Calculated properties

| compound | symmetry | method | remark | result |
|---|---|---|---|---|
| BiSnSbTe₄ | P2/m | rVV10 | - | shear modulus (VRH average) 21.13 GPa; Hill Young's modulus EH 52.76 GPa; ν (Hill average) 0.248 |
| LiAg2PSe4 | I-42m | PET-OMAD-S (machine-learned potential) | - | shear modulus (VRH average) 11.36 GPa; Hill Young's modulus EH 31.22 GPa; elastic modulus C11 49.92 GPa; elastic modulus C12 33.16 GPa; elastic modulus C13 38.85 GPa; elastic modulus C33 56.32 GPa |
| AgAuMg₂Ba | I4mm | PET-OMAD-S (machine-learned potential) | - | shear modulus (VRH average) 15.65 GPa; Hill Young's modulus EH 41.83 GPa; elastic modulus C11 56.62 GPa; elastic modulus C12 33.38 GPa; elastic modulus C13 34.31 GPa; elastic modulus C33 66.36 GPa |
| Pt₃Pd₂Te | C2/m | PET-OMat-S (machine-learned potential) | - | shear modulus (VRH average) 30.19 GPa; Hill Young's modulus EH 85.55 GPa; highest zone-center phonon frequency of the computed cell 188.9 cm-1; ν (Hill average) 0.417; longitudinal wave speed cL in a polycrystal 3.720 km/s; polycrystalline transverse sound velocity 1.404 km/s |
| Zr₃PbSrO₈ | Cm | LC-ωPBE | - | shear modulus (VRH average) 44.23 GPa; Hill Young's modulus EH 116.0 GPa; highest zone-center phonon frequency of the computed cell 669.0 cm-1; excess enthalpy over a mechanical mixture of C2/m Sr₂Zr₃O₈ and C2/m Pb₂Zr₃O₈ 3.375 meV per atom; ν (Hill average) 0.311; longitudinal wave speed cL in a polycrystal 5.311 km/s |
| Y₆P₂As₃Sb | C2/m | PET-OMat-S (machine-learned potential) | - | shear modulus (VRH average) 46.68 GPa; Hill Young's modulus EH 115.3 GPa; highest zone-center phonon frequency of the computed cell 259.4 cm-1; ν (Hill average) 0.234; longitudinal wave speed cL in a polycrystal 5.074 km/s; polycrystalline transverse sound velocity 2.988 km/s |
| Pt₃Mg₂Si | R3̄m | PET-OMAD-S (machine-learned potential) | - | shear modulus (VRH average) 70.09 GPa; Hill Young's modulus EH 183.1 GPa; elastic modulus C11 275.0 GPa; elastic modulus C12 108.3 GPa; elastic modulus C13 87.41 GPa; elastic modulus C33 302.0 GPa |
| Al₅Cu₂NiRu₆ | P4mm | PET-OMat-S (machine-learned potential) | - | shear modulus (VRH average) 84.09 GPa; Hill Young's modulus EH 219.8 GPa; elastic modulus C11 248.5 GPa; elastic modulus C12 163.3 GPa; elastic modulus C13 156.2 GPa; elastic modulus C33 257.0 GPa |
| Bi₂Sb₄SeTe₈ | Cm | PET-OMat-S+D3(BJ) (machine-learned potential) | - | shear modulus (VRH average) 17.06 GPa; Hill Young's modulus EH 43.60 GPa; ν (Hill average) 0.278 |
| Ba3CaTe4 | Cmmm | PET-MAD-S 1.6 (machine-learned potential) | - | shear modulus (VRH average) 18.94 GPa; Hill Young's modulus EH 47.71 GPa; highest zone-center phonon frequency of the computed cell 159.4 cm-1; ν (Hill average) 0.260; longitudinal wave speed cL in a polycrystal 3.453 km/s; polycrystalline transverse sound velocity 1.968 km/s |
| HfMnF₆ | R3̄ | GGA-PBEsol | - | shear modulus (VRH average) 18.67 GPa; Hill Young's modulus EH 38.50 GPa; elastic modulus C11 36.51 GPa; elastic modulus C12 -12.03 GPa; elastic modulus C13 10.79 GPa; elastic modulus C33 44.62 GPa |
| Ag5CuAu2 | Pmm2 | EAM (force field) | - | shear modulus (VRH average) 35.08 GPa; Hill Young's modulus EH 95.85 GPa; highest zone-center phonon frequency of the computed cell 182.4 cm-1; excess enthalpy over a mechanical mixture of Pmm2 Ag₅Cu₃ and Pmm2 Ag₅Au₃ -16.29 meV per atom; ν (Hill average) 0.366; longitudinal wave speed cL in a polycrystal 3.631 km/s |
| Ba4SrCaO6 | C2/m | r²SCAN | - | shear modulus (VRH average) 42.76 GPa; Hill Young's modulus EH 109.0 GPa; ν (Hill average) 0.275; longitudinal wave speed cL in a polycrystal 4.984 km/s; polycrystalline transverse sound velocity 2.778 km/s; Debye temperature ΘD from the average sound velocity 343.3 K |
| MgNbCo2 | Fm-3m | SevenNet-0 (machine-learned potential) | - | shear modulus (VRH average) 40.69 GPa; Hill Young's modulus EH 113.1 GPa; elastic modulus C11 231.9 GPa; elastic modulus C12 140.5 GPa; elastic modulus C44 37.63 GPa; ν (Hill average) 0.390 |
| Pd₆Mg₂B | Fm3̄m | PET-OMat-S (machine-learned potential) | - | shear modulus (VRH average) 53.71 GPa; Hill Young's modulus EH 142.5 GPa; elastic modulus C11 194.9 GPa; elastic modulus C12 108.3 GPa; elastic modulus C44 62.00 GPa; highest zone-center phonon frequency of the computed cell 564.9 cm-1 |
| Sc₄GeAs₂Se | P2/m | SevenNet-0 (machine-learned potential) | - | shear modulus (VRH average) 25.65 GPa; Hill Young's modulus EH 69.49 GPa; ν (Hill average) 0.354 |
| Cu₂PdSc₂ | I4/mmm | PET-OMat-S (machine-learned potential) | - | shear modulus (VRH average) 39.41 GPa; Hill Young's modulus EH 105.0 GPa; elastic modulus C11 133.7 GPa; elastic modulus C12 96.61 GPa; elastic modulus C13 81.94 GPa; elastic modulus C33 147.0 GPa |
| Sr4PSbI2 | P2/m | r²SCAN | - | shear modulus (VRH average) 16.94 GPa; Hill Young's modulus EH 42.12 GPa; ν (Hill average) 0.243; longitudinal wave speed cL in a polycrystal 3.457 km/s; polycrystalline transverse sound velocity 2.014 km/s; Debye temperature ΘD from the average sound velocity 198.5 K |
| AlAu₈ | I4/mmm | EAM (force field) | - | shear modulus (VRH average) 26.29 GPa; Hill Young's modulus EH 74.53 GPa; elastic modulus C11 195.5 GPa; elastic modulus C12 116.1 GPa; elastic modulus C13 140.9 GPa; elastic modulus C33 170.2 GPa |
| Rh₅Cr₂V | I4/mmm | SevenNet-0 (machine-learned potential) | - | shear modulus (VRH average) 55.99 GPa; Hill Young's modulus EH 155.8 GPa; elastic modulus C11 348.7 GPa; elastic modulus C12 127.4 GPa; elastic modulus C13 227.8 GPa; elastic modulus C33 289.1 GPa |
| CaCu3Si3GeO12 | R-3 | MACE-MPA-0 (machine-learned potential) | - | shear modulus (VRH average) 140.3 GPa; Hill Young's modulus EH 350.2 GPa; highest zone-center phonon frequency of the computed cell 688.6 cm-1; excess enthalpy over a mechanical mixture of Im3̄ CaCu₃Ge₄O₁₂ and Im3̄ CaCu₃Si₄O₁₂ 3.011 meV per atom; ν (Hill average) 0.248; longitudinal wave speed cL in a polycrystal 8.860 km/s |
| Ir2Rh3 | P21/m | PET-OMAD-S (machine-learned potential) | - | shear modulus (VRH average) 209.6 GPa; Hill Young's modulus EH 515.5 GPa; ν (Hill average) 0.230; longitudinal wave speed cL in a polycrystal 5.965 km/s; polycrystalline transverse sound velocity 3.532 km/s; Debye temperature ΘD from the average sound velocity 486.7 K |
| Ta7Mo | Cmmm | PET-MAD-S 1.6 (machine-learned potential) | - | shear modulus (VRH average) 51.00 GPa; Hill Young's modulus EH 137.2 GPa; ν (Hill average) 0.345 |
| Sn₂Ca | R3̄m | SevenNet-0 (machine-learned potential) | - | shear modulus (VRH average) 9.63 GPa; Hill Young's modulus EH 26.01 GPa; elastic modulus C11 38.74 GPa; elastic modulus C12 20.88 GPa; elastic modulus C13 23.09 GPa; elastic modulus C33 53.68 GPa |
| AlPt₃ | Pm3̄m | MACE-MPA-0 (machine-learned potential) | - | shear modulus (VRH average) 86.41 GPa; Hill Young's modulus EH 230.8 GPa; elastic modulus C11 308.3 GPa; elastic modulus C12 196.2 GPa; elastic modulus C44 115.5 GPa; ν (Hill average) 0.335 |
| Zn₂Ca₂SiGe | P6̄m2 | PET-OMAD-S (machine-learned potential) | - | shear modulus (VRH average) 42.85 GPa; Hill Young's modulus EH 101.7 GPa; elastic modulus C11 155.2 GPa; elastic modulus C12 29.54 GPa; elastic modulus C13 30.16 GPa; elastic modulus C33 54.54 GPa |
| IrCo2 | P-6m2 | r²SCAN | not the ground state; doubtful | shear modulus (VRH average) 107.7 GPa; Hill Young's modulus EH 284.1 GPa; elastic modulus C11 413.5 GPa; elastic modulus C12 223.8 GPa; elastic modulus C13 156.1 GPa; elastic modulus C33 452.2 GPa |
| Cd₄S₂TeSe | I4̄ | PET-OMat-S+D3(BJ) (machine-learned potential) | - | shear modulus (VRH average) 13.89 GPa; Hill Young's modulus EH 38.24 GPa; highest zone-center phonon frequency of the computed cell 272.8 cm-1; excess enthalpy over a mechanical mixture of I4̄2d Cd₂SSe and I4̄2d Cd₂STe 4.180 meV per atom; ν (Hill average) 0.376; longitudinal wave speed cL in a polycrystal 3.637 km/s |
| Ni₃CuRhTa | R3m | MACE-MPA-0 (machine-learned potential) | - | shear modulus (VRH average) 98.97 GPa; Hill Young's modulus EH 259.0 GPa; highest zone-center phonon frequency of the computed cell 368.3 cm-1; excess enthalpy over a mechanical mixture of F4̄3m TaRhNi₄ and F4̄3m TaRhCu₄ 6.578 meV per atom; ν (Hill average) 0.309; longitudinal wave speed cL in a polycrystal 5.549 km/s |
| WTa₂ZrC₄ | I4̄m2 | PET-MAD-S 1.6 (machine-learned potential) | - | shear modulus (VRH average) 142.6 GPa; Hill Young's modulus EH 363.9 GPa; elastic modulus C11 606.8 GPa; elastic modulus C12 103.4 GPa; elastic modulus C13 95.70 GPa; elastic modulus C33 634.4 GPa |
| La₃Cu₄SbO₄S₂Se₂ | I4mm | SevenNet-l3i5+D3(BJ) (machine-learned potential) | - | shear modulus (VRH average) 38.42 GPa; Hill Young's modulus EH 100.3 GPa; highest zone-center phonon frequency of the computed cell 538.2 cm-1; excess enthalpy over a mechanical mixture of P4mm Cu₂Sb₂O₂SSe and P4mm Cu₂La₂O₂SSe -17.02 meV per atom; ν (Hill average) 0.306; longitudinal wave speed cL in a polycrystal 4.517 km/s |
| LaYCu2Hf4N8 | Amm2 | HSE | - | shear modulus (VRH average) 125.3 GPa; Hill Young's modulus EH 312.5 GPa; excess enthalpy over a mechanical mixture of Cmcm LaCuHf₂N₄ and Cmcm YCuHf₂N₄ 3.597 meV per atom; ν (Hill average) 0.247; longitudinal wave speed cL in a polycrystal 6.125 km/s; polycrystalline transverse sound velocity 3.549 km/s |